Relaxed structures from a DFT study of S on N's site at the threading edge (a-type) dislocation in GaN (P63mc)

They can include metastable forms and reference structures, such as a clean host or a free molecule. Learned potentials proposed many of the starting structures, and made any amorphous part.

The defect in the dipole's cell (Ga340N339S, charge -1), relaxed in r2SCAN:
680
Lattice="27.1075 0 -0.0001 1.6682 27.6389 -0.0003 0 0 10.3674" pbc="T T T"
Ga 19.45 0.162 0.008
Ga 22.807 0.184 0.002
Ga 16.067 0.311 0.007
Ga 26.224 0.372 0.006
Ga 12.664 0.53 0.007
Ga 2.526 0.558 0.006
Ga 5.919 0.71 0.006
Ga 9.277 0.703 0.006
Ga 17.822 2.938 0.004
Ga 21.133 2.891 0.003
Ga 24.456 2.949 0.002
Ga 0.726 3.106 0.003
Ga 14.469 3.09 0.003
Ga 4.145 3.304 0.003
Ga 11.061 3.305 0.003
Ga 7.606 3.474 0.005
Ga 19.521 5.636 -0.001
Ga 22.769 5.633 -0.001
Ga 27.398 8.534 0
Ga 14.948 8.57 0
Ga 3.323 8.743 0
Ga 4.556 17.344 0
Ga 7.634 17.41 0.001
Ga 10.714 17.372 0.001
Ga 2.947 20.06 0.001
Ga 12.312 20.107 0.002
Ga 6.064 20.157 0.003
Ga 9.195 20.172 0.003
Ga 28.255 22.716 0.001
Ga 14.062 22.798 0
Ga 4.385 22.853 0.002
Ga 7.615 22.916 0.003
Ga 10.839 22.898 0.003
Ga 22.791 24.99 -0.001
Ga 26.297 25.272 0.007
Ga 15.915 25.403 0.007
Ga 2.592 25.465 0.005
Ga 5.941 25.602 0.004
Ga 9.252 25.643 0.004
Ga 12.562 25.574 0.004
N 21.239 19.438 1.829
N 18.031 8.441 1.948
N 21.158 8.385 1.947
N 24.293 8.417 1.947
N 27.404 8.542 1.947
N 14.939 8.582 1.947
N 3.331 8.761 1.94
N 11.924 8.798 1.938
N 6.152 9.167 1.892
N 9.11 9.19 1.889
N 19.638 11.193 1.935
N 22.702 11.172 1.934
N 16.602 11.328 1.938
N 25.754 11.27 1.936
N 1.648 11.484 1.938
N 13.613 11.541 1.938
N 4.58 11.793 1.925
N 10.682 11.824 1.924
N 7.629 11.93 1.92
N 21.177 13.937 1.916
N 24.208 13.988 1.92
N 18.162 14.063 1.924
N 27.192 14.212 1.932
N 15.187 14.294 1.935
N 3.051 14.48 1.934
N 12.215 14.525 1.935
N 6.092 14.636 1.933
N 9.172 14.65 1.934
N 22.696 16.668 1.886
N 19.693 16.756 1.899
N 25.647 16.925 1.92
N 16.746 17.04 1.926
N 1.51 17.194 1.935
N 13.76 17.256 1.938
N 4.55 17.358 1.94
N 7.633 17.421 1.941
N 10.716 17.386 1.941
N 24.058 19.607 1.891
N 18.366 19.756 1.902
N 26.996 19.902 1.929
N 15.38 19.982 1.939
N 2.951 20.069 1.943
N 12.308 20.116 1.946
N 6.064 20.161 1.947
N 9.194 20.177 1.948
N 19.453 0.157 1.98
N 22.821 0.183 1.972
N 16.057 0.302 1.972
N 26.226 0.339 1.969
N 2.526 0.525 1.969
N 12.663 0.501 1.972
N 5.918 0.689 1.974
N 9.275 0.683 1.975
N 17.82 2.923 1.969
N 21.134 2.878 1.968
N 24.46 2.932 1.966
N 0.729 3.075 1.967
N 14.463 3.069 1.969
N 4.146 3.27 1.972
N 11.06 3.273 1.973
N 7.605 3.464 1.986
N 19.519 5.628 1.96
N 22.771 5.623 1.96
N 16.256 5.712 1.962
N 26.048 5.698 1.961
N 2.269 5.856 1.965
N 12.945 5.877 1.966
N 5.688 6.128 1.977
N 9.534 6.153 1.977
N 24.96 22.504 1.953
N 17.333 22.609 1.958
N 28.242 22.705 1.954
N 4.381 22.842 1.956
N 14.068 22.792 1.957
N 7.614 22.908 1.957
N 10.839 22.891 1.958
N 22.83 25.059 1.986
N 19.332 25.168 1.977
N 26.302 25.243 1.972
N 2.594 25.435 1.964
N 15.916 25.375 1.971
N 5.941 25.581 1.965
N 9.251 25.626 1.966
N 12.561 25.555 1.967
S 21.051 22.184 2.148
Ga 22.635 18.485 2.506
Ga 19.776 18.595 2.507
Ga 19.469 2.012 2.599
Ga 22.805 2.03 2.597
Ga 16.11 2.144 2.598
Ga 26.177 2.172 2.598
Ga 12.722 2.341 2.6
Ga 2.474 2.359 2.6
Ga 5.903 2.543 2.603
Ga 9.303 2.539 2.603
Ga 21.142 4.723 2.595
Ga 17.869 4.768 2.595
Ga 24.424 4.772 2.595
Ga 0.639 4.907 2.596
Ga 14.561 4.906 2.595
Ga 4.033 5.101 2.602
Ga 11.179 5.11 2.6
Ga 7.602 5.325 2.639
Ga 19.577 7.471 2.593
Ga 22.735 7.465 2.593
Ga 25.89 7.536 2.594
Ga 16.437 7.553 2.595
Ga 1.901 7.677 2.596
Ga 13.34 7.7 2.596
Ga 4.926 7.888 2.597
Ga 10.334 7.911 2.596
Ga 21.164 10.222 2.588
Ga 18.083 10.281 2.59
Ga 24.255 10.255 2.589
Ga 15.041 10.425 2.592
Ga 27.318 10.38 2.592
Ga 3.218 10.599 2.591
Ga 12.049 10.638 2.589
Ga 6.135 10.958 2.591
Ga 9.133 10.976 2.589
Ga 19.641 13.025 2.579
Ga 22.703 13.001 2.578
Ga 25.754 13.101 2.584
Ga 16.616 13.167 2.584
Ga 1.643 13.324 2.587
Ga 13.634 13.385 2.587
Ga 4.609 13.605 2.591
Ga 10.665 13.635 2.591
Ga 7.635 13.727 2.592
Ga 21.174 15.757 2.556
Ga 24.222 15.807 2.567
Ga 18.159 15.894 2.569
Ga 27.202 16.049 2.582
Ga 15.195 16.137 2.583
Ga 3.07 16.307 2.589
Ga 12.207 16.351 2.591
Ga 6.105 16.453 2.593
Ga 9.168 16.467 2.593
Ga 25.601 18.748 2.576
Ga 16.818 18.874 2.577
Ga 1.463 19.029 2.587
Ga 13.81 19.091 2.589
Ga 4.528 19.185 2.592
Ga 7.632 19.247 2.593
Ga 10.738 19.214 2.593
Ga 18.79 21.485 2.6
Ga 26.686 21.709 2.584
Ga 15.632 21.801 2.578
Ga 2.796 21.892 2.589
Ga 12.426 21.944 2.59
Ga 6.013 21.989 2.591
Ga 9.222 22.007 2.592
Ga 24.634 24.308 2.602
Ga 17.56 24.43 2.596
Ga 21.044 24.361 2.644
Ga 28.055 24.521 2.593
Ga 14.194 24.62 2.593
Ga 4.3 24.671 2.593
Ga 7.605 24.742 2.594
Ga 10.889 24.726 2.594
Ga 22.819 26.925 2.598
Ga 19.382 27.022 2.589
Ga 26.228 27.074 2.599
Ga 15.985 27.211 2.599
Ga 2.53 27.263 2.597
Ga 5.919 27.42 2.597
Ga 12.603 27.396 2.597
Ga 9.263 27.47 2.597
Ga 7.638 8.448 2.719
Ga 23.609 21.295 2.657
N 22.709 18.425 4.434
N 19.716 18.562 4.45
N 16.445 7.548 4.54
N 19.579 7.469 4.541
N 22.734 7.464 4.541
N 25.884 7.534 4.539
N 1.885 7.668 4.535
N 13.36 7.688 4.535
N 4.894 7.863 4.525
N 10.372 7.883 4.524
N 7.642 8.154 4.513
N 21.164 10.21 4.53
N 24.26 10.241 4.531
N 18.078 10.266 4.532
N 15.035 10.405 4.533
N 27.328 10.361 4.532
N 3.231 10.578 4.529
N 12.041 10.617 4.529
N 6.153 10.913 4.508
N 9.12 10.934 4.506
N 19.631 13.004 4.518
N 22.709 12.981 4.517
N 16.6 13.145 4.525
N 25.773 13.078 4.522
N 1.667 13.298 4.527
N 13.617 13.361 4.529
N 4.629 13.579 4.523
N 10.65 13.61 4.523
N 7.638 13.704 4.519
N 21.171 15.728 4.492
N 24.249 15.776 4.5
N 18.138 15.871 4.507
N 27.228 16.02 4.52
N 15.181 16.116 4.526
N 3.09 16.285 4.528
N 12.194 16.33 4.53
N 6.114 16.437 4.529
N 9.164 16.451 4.53
N 25.622 18.72 4.504
N 16.822 18.872 4.52
N 1.474 19.01 4.531
N 13.807 19.075 4.535
N 4.534 19.175 4.536
N 7.634 19.239 4.538
N 10.735 19.204 4.538
N 23.538 21.339 4.528
N 18.849 21.582 4.544
N 26.687 21.716 4.541
N 15.633 21.806 4.539
N 2.798 21.897 4.546
N 12.425 21.946 4.547
N 6.015 21.995 4.547
N 9.222 22.01 4.548
N 19.468 2.037 4.564
N 22.804 2.049 4.563
N 16.107 2.18 4.561
N 26.178 2.205 4.559
N 2.475 2.393 4.563
N 12.719 2.375 4.564
N 5.905 2.567 4.572
N 9.301 2.562 4.573
N 21.144 4.737 4.553
N 17.871 4.784 4.554
N 24.423 4.788 4.553
N 0.635 4.93 4.554
N 14.566 4.928 4.555
N 4.029 5.129 4.564
N 11.183 5.136 4.564
N 7.604 5.336 4.597
N 20.984 24.308 4.612
N 24.623 24.341 4.569
N 17.548 24.47 4.564
N 28.051 24.549 4.557
N 14.189 24.641 4.558
N 4.3 24.693 4.555
N 10.888 24.741 4.556
N 7.605 24.759 4.555
N 22.8 26.927 4.576
N 19.377 27.07 4.56
N 26.227 27.109 4.564
N 2.532 27.298 4.56
N 15.98 27.251 4.564
N 5.922 27.447 4.562
N 12.599 27.422 4.563
N 9.262 27.492 4.563
Ga 24.032 19.608 5.13
Ga 24.919 22.481 5.15
Ga 19.449 0.183 5.193
Ga 22.812 0.197 5.194
Ga 16.051 0.344 5.196
Ga 26.223 0.37 5.191
Ga 12.66 0.534 5.191
Ga 2.525 0.557 5.189
Ga 5.918 0.709 5.189
Ga 9.276 0.702 5.19
Ga 17.82 2.946 5.188
Ga 21.135 2.897 5.188
Ga 24.458 2.953 5.187
Ga 0.726 3.105 5.187
Ga 14.463 3.1 5.188
Ga 4.145 3.303 5.187
Ga 11.059 3.306 5.187
Ga 7.605 3.474 5.188
Ga 19.521 5.639 5.183
Ga 22.77 5.634 5.183
Ga 16.262 5.724 5.182
Ga 26.042 5.711 5.182
Ga 2.261 5.87 5.178
Ga 12.952 5.89 5.177
Ga 5.689 6.154 5.174
Ga 9.531 6.183 5.173
Ga 18.034 8.438 5.183
Ga 21.158 8.384 5.182
Ga 24.291 8.415 5.182
Ga 27.4 8.533 5.184
Ga 14.946 8.57 5.184
Ga 3.323 8.742 5.184
Ga 11.935 8.778 5.183
Ga 6.187 9.111 5.164
Ga 9.082 9.135 5.161
Ga 19.635 11.188 5.178
Ga 22.703 11.166 5.178
Ga 16.598 11.317 5.18
Ga 25.761 11.259 5.181
Ga 1.658 11.465 5.18
Ga 13.607 11.521 5.18
Ga 4.601 11.766 5.178
Ga 10.666 11.798 5.177
Ga 7.631 11.906 5.176
Ga 21.175 13.933 5.168
Ga 24.216 13.977 5.174
Ga 18.157 14.056 5.174
Ga 27.206 14.193 5.175
Ga 15.179 14.277 5.177
Ga 3.068 14.459 5.18
Ga 12.203 14.503 5.181
Ga 6.1 14.621 5.181
Ga 9.168 14.634 5.182
Ga 22.701 16.658 5.157
Ga 19.694 16.752 5.158
Ga 25.654 16.908 5.165
Ga 16.748 17.029 5.173
Ga 1.519 17.174 5.178
Ga 13.756 17.237 5.182
Ga 4.557 17.345 5.184
Ga 7.635 17.411 5.185
Ga 10.714 17.373 5.185
Ga 18.416 19.746 5.183
Ga 26.98 19.884 5.175
Ga 15.397 19.966 5.184
Ga 2.944 20.06 5.184
Ga 12.316 20.106 5.187
Ga 6.063 20.157 5.186
Ga 9.196 20.172 5.187
Ga 17.296 22.631 5.196
Ga 28.229 22.71 5.175
Ga 14.072 22.796 5.186
Ga 4.377 22.852 5.184
Ga 7.614 22.916 5.186
Ga 10.843 22.897 5.186
Ga 22.816 25.047 5.222
Ga 19.285 25.249 5.229
Ga 26.29 25.266 5.193
Ga 15.906 25.41 5.193
Ga 2.587 25.461 5.188
Ga 5.94 25.6 5.187
Ga 9.252 25.642 5.188
Ga 12.561 25.573 5.189
Ga 21.258 19.229 5.259
Ga 20.423 22.547 5.264
N 21.253 19.519 7.043
N 24.087 19.565 7.048
N 19.519 5.629 7.144
N 22.77 5.623 7.143
N 16.257 5.714 7.146
N 26.045 5.697 7.145
N 2.268 5.856 7.149
N 18.032 8.444 7.132
N 21.158 8.386 7.131
N 24.292 8.418 7.131
N 27.403 8.541 7.131
N 14.94 8.584 7.131
N 3.33 8.76 7.123
N 11.924 8.8 7.122
N 6.152 9.167 7.076
N 9.11 9.191 7.073
N 19.639 11.199 7.119
N 22.701 11.175 7.118
N 16.605 11.334 7.123
N 25.753 11.272 7.121
N 1.649 11.482 7.121
N 13.614 11.542 7.122
N 4.58 11.793 7.108
N 10.683 11.825 7.107
N 7.629 11.93 7.103
N 21.177 13.949 7.1
N 24.205 13.995 7.106
N 18.168 14.078 7.11
N 27.193 14.207 7.114
N 15.19 14.298 7.119
N 3.051 14.478 7.118
N 12.216 14.525 7.119
N 6.092 14.636 7.117
N 9.173 14.649 7.117
N 22.692 16.696 7.075
N 19.704 16.795 7.081
N 25.654 16.91 7.099
N 16.752 17.052 7.111
N 1.512 17.191 7.119
N 13.761 17.256 7.122
N 4.551 17.357 7.123
N 7.634 17.42 7.125
N 10.717 17.385 7.125
N 18.374 19.793 7.094
N 27.005 19.899 7.117
N 15.376 19.986 7.122
N 2.956 20.069 7.126
N 12.307 20.116 7.13
N 6.066 20.161 7.13
N 9.194 20.176 7.132
N 20.452 22.471 7.1
N 25.016 22.512 7.103
N 17.268 22.628 7.132
N 28.263 22.71 7.129
N 4.387 22.844 7.137
N 14.053 22.794 7.138
N 7.615 22.909 7.14
N 10.835 22.892 7.14
N 2.596 25.437 7.147
N 5.941 25.582 7.148
N 9.249 25.627 7.15
N 19.448 0.152 7.162
N 22.805 0.162 7.162
N 16.05 0.317 7.16
N 26.224 0.337 7.153
N 2.525 0.526 7.152
N 12.658 0.508 7.155
N 5.918 0.69 7.157
N 9.273 0.685 7.158
N 17.821 2.924 7.153
N 21.133 2.876 7.151
N 24.455 2.925 7.152
N 0.727 3.074 7.151
N 14.461 3.075 7.153
N 4.145 3.27 7.155
N 11.058 3.276 7.157
N 7.604 3.465 7.169
N 12.944 5.88 7.15
N 5.687 6.128 7.161
N 9.534 6.155 7.16
N 22.805 24.99 7.183
N 19.276 25.213 7.179
N 26.302 25.239 7.156
N 15.895 25.39 7.153
N 12.555 25.558 7.15
Ga 21.173 15.771 7.747
Ga 22.651 18.511 7.741
Ga 19.767 18.641 7.745
Ga 18.846 21.587 7.738
Ga 19.47 2.006 7.783
Ga 22.797 2.016 7.782
Ga 16.108 2.15 7.785
Ga 26.175 2.17 7.782
Ga 12.72 2.345 7.785
Ga 2.474 2.359 7.784
Ga 5.903 2.543 7.787
Ga 9.302 2.541 7.787
Ga 21.142 4.721 7.779
Ga 17.87 4.768 7.779
Ga 24.421 4.768 7.779
Ga 0.638 4.906 7.78
Ga 14.561 4.91 7.78
Ga 4.032 5.102 7.785
Ga 11.179 5.112 7.784
Ga 7.601 5.326 7.822
Ga 19.577 7.472 7.777
Ga 22.734 7.465 7.777
Ga 25.889 7.535 7.778
Ga 16.438 7.554 7.778
Ga 1.901 7.677 7.78
Ga 13.341 7.702 7.78
Ga 4.926 7.888 7.781
Ga 10.335 7.912 7.779
Ga 21.164 10.225 7.772
Ga 18.085 10.284 7.774
Ga 24.253 10.256 7.774
Ga 15.044 10.428 7.776
Ga 27.317 10.381 7.776
Ga 3.218 10.598 7.774
Ga 12.05 10.639 7.773
Ga 6.136 10.957 7.774
Ga 9.134 10.977 7.773
Ga 19.643 13.031 7.765
Ga 22.701 13.005 7.764
Ga 25.751 13.105 7.77
Ga 16.621 13.175 7.769
Ga 1.644 13.321 7.771
Ga 13.636 13.387 7.771
Ga 4.609 13.604 7.775
Ga 10.666 13.635 7.775
Ga 7.636 13.727 7.775
Ga 24.216 15.816 7.761
Ga 18.171 15.914 7.761
Ga 27.207 16.039 7.767
Ga 15.202 16.143 7.768
Ga 3.072 16.305 7.774
Ga 12.209 16.351 7.775
Ga 6.106 16.453 7.777
Ga 9.169 16.466 7.777
Ga 25.626 18.721 7.764
Ga 16.828 18.896 7.765
Ga 1.473 19.025 7.772
Ga 13.811 19.091 7.774
Ga 4.531 19.184 7.776
Ga 7.633 19.246 7.777
Ga 10.737 19.213 7.777
Ga 26.734 21.714 7.771
Ga 15.621 21.807 7.774
Ga 2.808 21.893 7.771
Ga 12.42 21.945 7.774
Ga 6.016 21.99 7.774
Ga 9.22 22.007 7.775
Ga 20.957 24.173 7.775
Ga 24.636 24.294 7.788
Ga 17.535 24.437 7.781
Ga 28.059 24.523 7.776
Ga 14.186 24.622 7.777
Ga 4.302 24.672 7.776
Ga 7.604 24.743 7.777
Ga 10.886 24.726 7.777
Ga 22.789 26.877 7.787
Ga 19.377 27.027 7.801
Ga 26.224 27.069 7.782
Ga 15.98 27.219 7.784
Ga 2.53 27.264 7.781
Ga 5.919 27.42 7.78
Ga 12.6 27.398 7.781
Ga 9.262 27.471 7.781
Ga 7.638 8.448 7.903
Ga 23.832 21.234 7.857
N 22.66 18.491 9.643
N 19.468 2.023 9.749
N 22.8 2.04 9.746
N 16.115 2.161 9.748
N 26.178 2.205 9.743
N 2.476 2.394 9.746
N 12.72 2.372 9.749
N 21.143 4.732 9.737
N 17.872 4.779 9.738
N 24.421 4.786 9.737
N 0.634 4.931 9.738
N 14.569 4.922 9.74
N 4.029 5.13 9.747
N 11.184 5.134 9.748
N 16.446 7.546 9.724
N 19.58 7.468 9.725
N 22.734 7.463 9.724
N 25.883 7.534 9.723
N 1.884 7.669 9.719
N 13.362 7.686 9.719
N 4.894 7.863 9.709
N 10.372 7.882 9.707
N 7.641 8.154 9.696
N 21.164 10.211 9.714
N 24.258 10.243 9.715
N 18.079 10.266 9.716
N 15.036 10.405 9.717
N 27.325 10.364 9.716
N 3.23 10.578 9.713
N 12.042 10.616 9.713
N 6.153 10.913 9.691
N 9.12 10.933 9.69
N 19.634 13.007 9.702
N 22.706 12.985 9.701
N 16.604 13.147 9.709
N 25.765 13.086 9.707
N 1.665 13.298 9.712
N 13.617 13.359 9.713
N 4.628 13.578 9.706
N 10.65 13.609 9.707
N 7.638 13.704 9.703
N 21.169 15.739 9.675
N 24.224 15.801 9.69
N 18.152 15.88 9.694
N 27.224 16.018 9.705
N 15.182 16.113 9.71
N 3.089 16.284 9.712
N 12.194 16.329 9.714
N 6.113 16.436 9.713
N 9.164 16.45 9.714
N 19.729 18.579 9.652
N 25.626 18.715 9.693
N 16.804 18.862 9.703
N 1.479 19.008 9.714
N 13.8 19.073 9.719
N 4.536 19.174 9.72
N 7.634 19.238 9.722
N 10.732 19.203 9.722
N 23.698 21.341 9.675
N 18.757 21.579 9.691
N 26.735 21.723 9.728
N 15.606 21.808 9.736
N 2.814 21.898 9.729
N 12.415 21.947 9.732
N 6.019 21.994 9.731
N 9.22 22.01 9.731
N 21.017 24.113 9.742
N 14.188 24.643 9.743
N 28.06 24.552 9.741
N 4.303 24.694 9.739
N 10.887 24.742 9.74
N 7.606 24.759 9.739
N 26.229 27.111 9.746
N 15.982 27.247 9.749
N 2.533 27.301 9.743
N 5.922 27.448 9.746
N 12.599 27.423 9.748
N 9.263 27.493 9.747
N 5.905 2.568 9.756
N 9.301 2.563 9.756
N 7.605 5.336 9.781
N 24.641 24.339 9.754
N 17.543 24.463 9.752
N 22.792 26.896 9.759
N 19.398 27.008 9.767
Ga 20.772 22.04 10.02
Ga 6.187 9.111 10.347
Ga 9.082 9.135 10.345
Ga 22.668 16.726 10.335
Ga 19.715 16.803 10.338
Ga 21.24 19.631 10.32
Ga 24.033 19.601 10.338
Ga 18.405 19.765 10.32
Ga 16.264 5.721 10.365
Ga 26.041 5.711 10.365
Ga 2.26 5.871 10.362
Ga 12.955 5.886 10.36
Ga 5.689 6.155 10.358
Ga 9.532 6.182 10.356
Ga 18.035 8.438 10.366
Ga 21.158 8.385 10.365
Ga 24.29 8.416 10.366
Ga 11.936 8.777 10.366
Ga 19.636 11.191 10.361
Ga 22.703 11.171 10.361
Ga 16.6 11.319 10.363
Ga 25.757 11.264 10.363
Ga 1.657 11.465 10.364
Ga 13.608 11.52 10.363
Ga 4.601 11.766 10.361
Ga 10.666 11.797 10.361
Ga 7.631 11.906 10.36
Ga 21.175 13.947 10.351
Ga 24.205 13.996 10.355
Ga 18.162 14.066 10.354
Ga 27.204 14.193 10.361
Ga 15.18 14.276 10.36
Ga 3.067 14.458 10.364
Ga 12.203 14.503 10.365
Ga 6.1 14.62 10.365
Ga 9.168 14.634 10.365
Ga 25.649 16.906 10.353
Ga 16.754 17.028 10.351
Ga 1.517 17.173 10.362
Ga 13.758 17.236 10.364
Ga 26.984 19.885 10.357
Ga 15.391 19.968 10.363
Ga 24.986 22.5 10.363
Ga 17.311 22.617 10.352
Ga 19.352 25.115 10.365
